Relaxed structures from a DFT study of the ligand transfer O* + Hhfac → O-H* + hfac*, which hands hfac to a top La atom (originally bonded to 6 O) on bare hexagonal La2O3(0001)

They can include metastable forms and reference structures, such as a clean host or a free molecule. Learned potentials proposed many of the starting structures, and made any amorphous part.

A slab (C5F6H2La36O56), relaxed in r2SCAN+rVV10 with the first 45 atoms held:
105
Lattice="11.7859 0 0 -5.893 10.2069 0 0 0 30" pbc="T T F"
O 1.963 1.134 6
O 5.891 1.134 6
O 9.82 1.134 6
O -0.001 4.536 6
O 3.927 4.536 6
O 7.856 4.536 6
O -1.966 7.938 6
O 1.963 7.938 6
O 5.891 7.938 6
La -0.001 2.267 6.603
La 3.928 2.267 6.603
La 7.856 2.267 6.603
La -1.965 5.67 6.603
La 1.963 5.67 6.603
La 5.892 5.67 6.603
La -3.93 9.072 6.603
La -0.001 9.072 6.603
La 3.928 9.072 6.603
O 3.926 0 8.106
O 7.855 0 8.106
O 11.784 0 8.106
O 1.962 3.402 8.106
O 5.891 3.402 8.106
O 9.819 3.402 8.106
O -0.002 6.805 8.106
O 3.926 6.805 8.106
O 7.855 6.805 8.106
La 1.96 1.131 9.585
La 5.888 1.131 9.585
La 9.817 1.131 9.585
La -0.005 4.533 9.585
La 3.924 4.533 9.585
La 7.853 4.533 9.585
La -1.969 7.936 9.585
La 1.96 7.936 9.585
La 5.888 7.936 9.585
O -0.004 2.265 10.241
O 3.924 2.265 10.241
O 7.853 2.265 10.241
O -1.968 5.668 10.241
O 1.96 5.668 10.241
O 5.889 5.668 10.241
O -3.933 9.07 10.241
O -0.004 9.07 10.241
O 3.924 9.07 10.241
O 1.959 1.108 11.976
O 9.807 1.155 12.017
O 7.842 4.516 12.004
O 5.929 7.943 11.996
O -1.988 7.968 11.997
O 5.891 1.136 12.067
O 0.03 4.537 12.076
O 3.907 4.534 12.092
O 1.942 7.907 12.078
La 0.012 2.233 12.659
La 3.886 2.239 12.681
La 7.862 2.269 12.671
La -1.979 5.689 12.678
La 5.899 5.692 12.679
La -3.937 9.084 12.676
La -0.021 9.054 12.702
La 3.942 9.066 12.707
La 1.968 5.675 12.751
O 3.874 0.001 14.132
O 11.729 0.015 14.132
O 1.904 3.173 14.125
O 4.151 6.919 14.126
O 7.939 0.016 14.18
O 5.936 3.465 14.235
O -3.841 6.686 14.246
O -0.278 6.833 14.173
O -1.979 3.536 14.252
La 0.035 4.425 15.526
La 5.907 1.176 15.618
La 4.014 4.502 15.642
O 1.995 5.641 15.611
La -1.984 8.043 15.635
La 9.807 1.106 15.692
La 1.953 1.15 15.684
La 7.794 4.503 15.702
La 5.857 7.92 15.71
La 1.958 7.989 15.789
O -0.014 9.166 16.139
O 3.95 2.266 16.236
O -3.97 9.092 16.19
O -0.022 2.257 16.28
O 7.851 2.266 16.272
O 5.89 5.646 16.317
O 3.931 9.084 16.352
O -1.91 5.637 16.671
C -1.491 5.946 17.972
O 1.18 7.164 18.072
O -1.394 7.355 18.107
F 3.36 5.668 18.224
H -0.421 7.578 18.159
F 2.192 3.847 18.336
C -0.205 5.254 18.34
C 0.984 5.92 18.345
H -0.255 4.216 18.647
F 8.017 6.191 18.583
F 8.864 4.205 18.72
C 2.229 5.135 18.761
C -2.643 5.522 18.904
F 2.401 5.117 20.082
F -2.391 5.716 20.191

A slab (C5F6H2La36O56), relaxed in r2SCAN+rVV10 with the first 45 atoms held:
105
Lattice="11.7859 0 0 -5.893 10.2069 0 0 0 30" pbc="T T F"
O 1.963 1.134 6
O 5.891 1.134 6
O 9.82 1.134 6
O -0.001 4.536 6
O 3.927 4.536 6
O 7.856 4.536 6
O -1.966 7.938 6
O 1.963 7.938 6
O 5.891 7.938 6
La -0.001 2.267 6.603
La 3.928 2.267 6.603
La 7.856 2.267 6.603
La -1.965 5.67 6.603
La 1.963 5.67 6.603
La 5.892 5.67 6.603
La -3.93 9.072 6.603
La -0.001 9.072 6.603
La 3.928 9.072 6.603
O 3.926 0 8.106
O 7.855 0 8.106
O 11.784 0 8.106
O 1.962 3.402 8.106
O 5.891 3.402 8.106
O 9.819 3.402 8.106
O -0.002 6.805 8.106
O 3.926 6.805 8.106
O 7.855 6.805 8.106
La 1.96 1.131 9.585
La 5.888 1.131 9.585
La 9.817 1.131 9.585
La -0.005 4.533 9.585
La 3.924 4.533 9.585
La 7.853 4.533 9.585
La -1.969 7.936 9.585
La 1.96 7.936 9.585
La 5.888 7.936 9.585
O -0.004 2.265 10.241
O 3.924 2.265 10.241
O 7.853 2.265 10.241
O -1.968 5.668 10.241
O 1.96 5.668 10.241
O 5.889 5.668 10.241
O -3.933 9.07 10.241
O -0.004 9.07 10.241
O 3.924 9.07 10.241
O 1.979 1.144 11.976
O 5.851 1.133 11.997
O -0.03 4.531 12.017
O 3.939 4.495 11.998
O 7.864 4.551 12.005
O 9.832 1.099 12.076
O -1.972 7.931 12.066
O 1.976 7.965 12.077
O 5.879 7.951 12.092
La 0.033 2.267 12.659
La 3.909 2.261 12.676
La 7.83 2.264 12.678
La 5.874 5.646 12.68
La -1.966 5.659 12.671
La 1.971 5.654 12.706
La -3.929 9.116 12.681
La 0.001 9.092 12.702
La 3.921 9.058 12.751
O 3.896 0.036 14.131
O 0.166 0.16 14.127
O 1.916 3.434 14.131
O 3.936 6.548 14.125
O 7.686 0.218 14.173
O 6.038 3.38 14.246
O 0.023 6.719 14.176
O 7.82 6.73 14.235
O 9.698 3.338 14.253
La 9.933 1.153 15.526
La 5.79 1.09 15.634
La -1.999 7.899 15.62
La 5.961 7.876 15.642
O 3.963 9.053 15.608
La 1.94 1.128 15.685
La 0.012 4.554 15.692
La 3.923 4.57 15.708
La 7.848 4.601 15.702
La 1.914 7.911 15.789
O -0.093 9.03 16.14
O 3.889 2.287 16.186
O -3.921 9.048 16.238
O -0.005 2.285 16.284
O -1.97 5.669 16.27
O 1.952 5.655 16.349
O 5.908 5.679 16.317
O 7.91 2.23 16.67
C 7.852 1.714 17.972
O 6.679 0.928 18.108
O 2.235 8.999 18.071
F 4.614 7.852 18.225
H 1.078 10.181 18.161
C 9.093 0.945 18.339
C 3.216 9.789 18.343
F 5.615 9.77 18.317
H 9.968 1.506 18.646
F 6.506 3.571 18.578
F 8.651 3.821 18.719
C 4.518 9.101 18.754
C 7.646 2.925 18.902
F 4.629 8.969 20.075
F 7.599 2.612 20.189

A slab (C5F6H2La36O56), relaxed in r2SCAN+rVV10 with the first 45 atoms held:
105
Lattice="11.7859 0 0 -5.893 10.2069 0 0 0 30" pbc="T T F"
O 1.963 1.134 6
O 5.891 1.134 6
O 9.82 1.134 6
O -0.001 4.536 6
O 3.927 4.536 6
O 7.856 4.536 6
O -1.966 7.938 6
O 1.963 7.938 6
O 5.891 7.938 6
La -0.001 2.267 6.603
La 3.928 2.267 6.603
La 7.856 2.267 6.603
La -1.965 5.67 6.603
La 1.963 5.67 6.603
La 5.892 5.67 6.603
La -3.93 9.072 6.603
La -0.001 9.072 6.603
La 3.928 9.072 6.603
O 3.926 0 8.106
O 7.855 0 8.106
O 11.784 0 8.106
O 1.962 3.402 8.106
O 5.891 3.402 8.106
O 9.819 3.402 8.106
O -0.002 6.805 8.106
O 3.926 6.805 8.106
O 7.855 6.805 8.106
La 1.96 1.131 9.585
La 5.888 1.131 9.585
La 9.817 1.131 9.585
La -0.005 4.533 9.585
La 3.924 4.533 9.585
La 7.853 4.533 9.585
La -1.969 7.936 9.585
La 1.96 7.936 9.585
La 5.888 7.936 9.585
O -0.004 2.265 10.241
O 3.924 2.265 10.241
O 7.853 2.265 10.241
O -1.968 5.668 10.241
O 1.96 5.668 10.241
O 5.889 5.668 10.241
O -3.933 9.07 10.241
O -0.004 9.07 10.241
O 3.924 9.07 10.241
O 1.952 1.111 11.988
O 9.822 1.113 11.962
O 1.966 7.933 11.994
O 5.88 7.95 11.964
O 5.892 1.14 12.082
O 3.905 4.539 12.073
O 7.882 4.546 12.094
O -0.018 4.562 12.112
O -1.962 7.914 12.066
La -0.007 2.24 12.663
La 3.877 2.248 12.686
La 7.901 2.241 12.663
La 1.96 5.707 12.72
La 5.882 5.712 12.668
La -3.944 9.06 12.675
La 0.015 9.056 12.7
La 3.922 9.064 12.689
La -1.968 5.688 12.758
O 9.855 3.121 14.148
O 1.897 3.225 14.141
O 7.62 6.936 14.13
O 0.157 6.978 14.135
O 3.829 0.002 14.16
O 8.016 0.009 14.209
O 5.906 3.457 14.24
O 4.017 6.93 14.213
O 5.817 10.149 14.249
O -2.012 5.64 15.535
La 5.901 1.206 15.627
La 0.018 4.433 15.572
La 7.776 4.5 15.615
La 1.968 1.121 15.707
La 9.81 1.201 15.669
La 3.999 4.514 15.702
La 5.97 7.898 15.66
La -1.938 7.993 15.684
La 1.822 7.855 15.793
O 1.984 5.54 15.985
O -0.018 9.221 16.143
O 0.002 2.268 16.349
O 3.932 2.267 16.289
O 7.853 2.297 16.326
O -3.894 9.05 16.344
O 5.924 5.67 16.359
O 3.947 9.103 16.68
O -0.21 6.861 17.445
H 3.842 8.85 17.606
F -1.724 4.374 18.236
O 2.525 7.267 18.242
C -0.179 6.158 18.482
F -2.552 6.36 18.542
F 3.849 4.638 18.671
C -1.536 5.555 18.894
C 2.216 6.303 18.96
C 0.939 5.775 19.219
C 3.411 5.556 19.585
F 4.43 6.369 19.847
H 0.822 5.049 20.009
F -1.643 5.298 20.196
F 3.111 4.881 20.698

A slab (C5F6H2La36O56), relaxed in r2SCAN+rVV10 with the first 45 atoms held:
105
Lattice="11.7859 0 0 -5.893 10.2069 0 0 0 27.5" pbc="T T F"
O 1.963 1.134 6
O 5.891 1.134 6
O 9.82 1.134 6
O -0.001 4.536 6
O 3.927 4.536 6
O 7.856 4.536 6
O -1.966 7.938 6
O 1.963 7.938 6
O 5.891 7.938 6
La -0.001 2.267 6.603
La 3.928 2.267 6.603
La 7.856 2.267 6.603
La -1.965 5.67 6.603
La 1.963 5.67 6.603
La 5.892 5.67 6.603
La -3.93 9.072 6.603
La -0.001 9.072 6.603
La 3.928 9.072 6.603
O 3.926 0 8.106
O 7.855 0 8.106
O 11.784 0 8.106
O 1.962 3.402 8.106
O 5.891 3.402 8.106
O 9.819 3.402 8.106
O -0.002 6.805 8.106
O 3.926 6.805 8.106
O 7.855 6.805 8.106
La 1.96 1.131 9.585
La 5.888 1.131 9.585
La 9.817 1.131 9.585
La -0.005 4.533 9.585
La 3.924 4.533 9.585
La 7.853 4.533 9.585
La -1.969 7.936 9.585
La 1.96 7.936 9.585
La 5.888 7.936 9.585
O -0.004 2.265 10.241
O 3.924 2.265 10.241
O 7.853 2.265 10.241
O -1.968 5.668 10.241
O 1.96 5.668 10.241
O 5.889 5.668 10.241
O -3.933 9.07 10.241
O -0.004 9.07 10.241
O 3.924 9.07 10.241
O 1.959 1.108 11.976
O 9.807 1.155 12.017
O 7.842 4.516 12.004
O 5.929 7.943 11.996
O -1.988 7.968 11.997
O 5.891 1.136 12.067
O 0.03 4.537 12.076
O 3.907 4.534 12.092
O 1.942 7.907 12.078
La 0.012 2.233 12.659
La 3.886 2.239 12.681
La 7.862 2.269 12.672
La -1.979 5.689 12.678
La 5.899 5.692 12.679
La -3.937 9.084 12.676
La -0.021 9.054 12.702
La 3.943 9.066 12.707
La 1.968 5.675 12.751
O 3.874 0.001 14.132
O 11.729 0.015 14.132
O 1.904 3.173 14.125
O 4.151 6.919 14.126
O 7.939 0.016 14.18
O 5.936 3.464 14.235
O -3.841 6.686 14.246
O -0.278 6.833 14.173
O -1.979 3.536 14.252
La 0.035 4.425 15.526
La 5.907 1.176 15.619
La 4.014 4.502 15.642
O 1.995 5.641 15.612
La -1.984 8.043 15.635
La 9.807 1.106 15.692
La 1.953 1.15 15.684
La 7.794 4.503 15.702
La 5.857 7.92 15.71
La 1.958 7.989 15.789
O -0.013 9.166 16.138
O 3.95 2.266 16.237
O -3.969 9.092 16.19
O -0.022 2.258 16.28
O 7.851 2.266 16.272
O 5.89 5.646 16.317
O 3.931 9.084 16.352
O -1.91 5.637 16.671
C -1.491 5.946 17.972
O 1.181 7.164 18.072
O -1.394 7.355 18.107
F 3.36 5.667 18.224
H -0.421 7.578 18.158
F 2.192 3.847 18.337
C -0.205 5.254 18.34
C 0.984 5.921 18.346
H -0.255 4.216 18.647
F 8.017 6.192 18.583
F 8.864 4.206 18.721
C 2.229 5.135 18.761
C -2.643 5.523 18.904
F 2.401 5.119 20.082
F -2.391 5.717 20.191

A slab (C5F6H2La36O56), relaxed in r2SCAN+rVV10 with the first 45 atoms held:
105
Lattice="11.7859 0 0 -5.893 10.2069 0 0 0 27.5" pbc="T T F"
O 1.963 1.134 6
O 5.891 1.134 6
O 9.82 1.134 6
O -0.001 4.536 6
O 3.927 4.536 6
O 7.856 4.536 6
O -1.966 7.938 6
O 1.963 7.938 6
O 5.891 7.938 6
La -0.001 2.267 6.603
La 3.928 2.267 6.603
La 7.856 2.267 6.603
La -1.965 5.67 6.603
La 1.963 5.67 6.603
La 5.892 5.67 6.603
La -3.93 9.072 6.603
La -0.001 9.072 6.603
La 3.928 9.072 6.603
O 3.926 0 8.106
O 7.855 0 8.106
O 11.784 0 8.106
O 1.962 3.402 8.106
O 5.891 3.402 8.106
O 9.819 3.402 8.106
O -0.002 6.805 8.106
O 3.926 6.805 8.106
O 7.855 6.805 8.106
La 1.96 1.131 9.585
La 5.888 1.131 9.585
La 9.817 1.131 9.585
La -0.005 4.533 9.585
La 3.924 4.533 9.585
La 7.853 4.533 9.585
La -1.969 7.936 9.585
La 1.96 7.936 9.585
La 5.888 7.936 9.585
O -0.004 2.265 10.241
O 3.924 2.265 10.241
O 7.853 2.265 10.241
O -1.968 5.668 10.241
O 1.96 5.668 10.241
O 5.889 5.668 10.241
O -3.933 9.07 10.241
O -0.004 9.07 10.241
O 3.924 9.07 10.241
O 1.979 1.144 11.976
O 5.851 1.133 11.997
O -0.03 4.531 12.017
O 3.939 4.495 11.998
O 7.864 4.551 12.005
O 9.832 1.099 12.077
O -1.972 7.931 12.066
O 1.976 7.965 12.077
O 5.879 7.951 12.092
La 0.033 2.267 12.659
La 3.91 2.261 12.676
La 7.83 2.264 12.678
La 5.874 5.646 12.68
La -1.966 5.659 12.671
La 1.971 5.654 12.706
La -3.929 9.116 12.681
La 0.001 9.092 12.702
La 3.921 9.058 12.752
O 3.897 0.036 14.131
O 0.166 0.161 14.127
O 1.915 3.434 14.131
O 3.936 6.548 14.125
O 7.686 0.217 14.173
O 6.038 3.381 14.246
O 0.023 6.72 14.176
O 7.82 6.73 14.235
O 9.698 3.338 14.253
La 9.933 1.153 15.526
La 5.79 1.09 15.635
La -1.998 7.899 15.62
La 5.961 7.876 15.642
O 3.963 9.053 15.608
La 1.94 1.128 15.685
La 0.012 4.554 15.692
La 3.923 4.57 15.708
La 7.848 4.601 15.702
La 1.913 7.912 15.789
O -0.093 9.03 16.141
O 3.889 2.287 16.186
O -3.921 9.048 16.238
O -0.005 2.285 16.284
O -1.969 5.669 16.27
O 1.952 5.655 16.349
O 5.908 5.679 16.317
O 7.91 2.23 16.67
C 7.852 1.714 17.972
O 6.679 0.928 18.109
O 2.235 9 18.071
F 4.615 7.852 18.225
H 1.079 10.181 18.161
C 9.093 0.946 18.339
C 3.216 9.789 18.343
F 5.615 9.77 18.317
H 9.968 1.506 18.645
F 6.506 3.571 18.578
F 8.651 3.822 18.719
C 4.519 9.101 18.754
C 7.646 2.926 18.902
F 4.63 8.969 20.075
F 7.6 2.612 20.189

A slab (C5F6H2La36O56), relaxed in r2SCAN+rVV10 with the first 45 atoms held:
105
Lattice="11.7859 0 0 -5.893 10.2069 0 0 0 27.5" pbc="T T F"
O 1.963 1.134 6
O 5.891 1.134 6
O 9.82 1.134 6
O -0.001 4.536 6
O 3.927 4.536 6
O 7.856 4.536 6
O -1.966 7.938 6
O 1.963 7.938 6
O 5.891 7.938 6
La -0.001 2.267 6.603
La 3.928 2.267 6.603
La 7.856 2.267 6.603
La -1.965 5.67 6.603
La 1.963 5.67 6.603
La 5.892 5.67 6.603
La -3.93 9.072 6.603
La -0.001 9.072 6.603
La 3.928 9.072 6.603
O 3.926 0 8.106
O 7.855 0 8.106
O 11.784 0 8.106
O 1.962 3.402 8.106
O 5.891 3.402 8.106
O 9.819 3.402 8.106
O -0.002 6.805 8.106
O 3.926 6.805 8.106
O 7.855 6.805 8.106
La 1.96 1.131 9.585
La 5.888 1.131 9.585
La 9.817 1.131 9.585
La -0.005 4.533 9.585
La 3.924 4.533 9.585
La 7.853 4.533 9.585
La -1.969 7.936 9.585
La 1.96 7.936 9.585
La 5.888 7.936 9.585
O -0.004 2.265 10.241
O 3.924 2.265 10.241
O 7.853 2.265 10.241
O -1.968 5.668 10.241
O 1.96 5.668 10.241
O 5.889 5.668 10.241
O -3.933 9.07 10.241
O -0.004 9.07 10.241
O 3.924 9.07 10.241
O 1.952 1.111 11.988
O 9.822 1.114 11.962
O 1.966 7.933 11.995
O 5.88 7.95 11.964
O 5.892 1.14 12.081
O 3.905 4.539 12.073
O 7.882 4.546 12.094
O -0.018 4.562 12.113
O -1.962 7.913 12.066
La -0.007 2.24 12.663
La 3.877 2.248 12.686
La 7.901 2.241 12.663
La 1.96 5.707 12.72
La 5.882 5.712 12.668
La -3.944 9.06 12.675
La 0.015 9.056 12.7
La 3.922 9.064 12.689
La -1.969 5.688 12.758
O 9.856 3.122 14.148
O 1.897 3.224 14.14
O 7.62 6.935 14.13
O 0.156 6.978 14.135
O 3.83 0.002 14.16
O 8.016 0.009 14.209
O 5.906 3.457 14.24
O 4.018 6.93 14.213
O 5.817 10.149 14.249
O -2.011 5.64 15.535
La 5.901 1.206 15.627
La 0.018 4.433 15.571
La 7.776 4.5 15.615
La 1.968 1.12 15.707
La 9.811 1.201 15.669
La 4 4.513 15.702
La 5.971 7.897 15.66
La -1.937 7.993 15.684
La 1.823 7.855 15.792
O 1.984 5.54 15.983
O -0.017 9.222 16.144
O 0.003 2.268 16.349
O 3.932 2.267 16.288
O 7.853 2.298 16.326
O -3.893 9.05 16.344
O 5.924 5.669 16.359
O 3.947 9.103 16.68
O -0.209 6.862 17.445
H 3.843 8.85 17.606
F -1.722 4.373 18.238
O 2.527 7.264 18.24
C -0.178 6.158 18.481
F -2.552 6.359 18.539
F 3.849 4.634 18.67
C -1.535 5.555 18.893
C 2.217 6.301 18.959
C 0.94 5.773 19.217
C 3.412 5.554 19.584
F 4.431 6.365 19.846
H 0.824 5.047 20.007
F -1.642 5.301 20.196
F 3.111 4.879 20.697
